DFT results

r2SCAN+rVV10 predicts that an m-HfO2 (001) slab in vacuum (P21/c, 6 cation layers) (oxygen replaced with nitrogen on both faces, 1 × (3 out, 2 in) per face per 26 Å² cell) (remark: not checked against measurements) has an average metal–nitrogen bond distance for surface N bonded to 4 cations of 2.19 Å, an average Bader charge of surface N_4c of -1.73 e, an average metal–oxygen bond distance for surface O bonded to 2 cations of 2.03 Å and an average Bader charge of surface O_2c of -1.29 e.

r2SCAN+rVV10 predicts that a free-standing (0001) film of 8 cation layers cut from layered hexagonal (P63/mmc) GaN (orientation given in the axes of a 3.3 × 3.3 × 4.7 Å cell, both faces clean) (remark: not checked against measurements) has an average metal–nitrogen bond distance for surface N bonded to 4 cations of 2.01 Å and an average Bader charge of surface N_4c of -1.61 e.

r2SCAN+rVV10 gives a slab model of the orthorhombic Pca21 Hf0.5Zr0.5O2 (100) surface (free-standing, 6 cation layers) (polar axis c, Hf and Zr in alternate planes, with 1 × (3 O replaced by 2 N) on each face per 26 Å² cell) (remark: not checked against measurements) a mean bond length of N bound to 4 cations (inside the film) of 2.04 Å and a mean Bader charge of N bound to 4 cations (inside the film) of -1.60 e.

r2SCAN+rVV10 gives a slab model of the orthorhombic Pca21 ZrO2 (010) surface (free-standing, 6 cation layers) (polar axis [001], replacements of 3 O by 2 N, 1 per side per 27 Å² cell) (remark: not checked against measurements) a mean bond length of N bound to 4 cations (inside the film) of 2.09 Å and a mean Bader charge of N bound to 4 cations (inside the film) of -1.56 e.

r2SCAN+rVV10 predicts that a free-standing (110) film of 10 cation layers cut from rock salt (Fm-3m) AlN (bare) (remark: not checked against measurements) has an average metal–nitrogen bond distance for surface N bonded to 4 cations of 1.97 Å and an average Bader charge of surface N_4c of -2.27 e.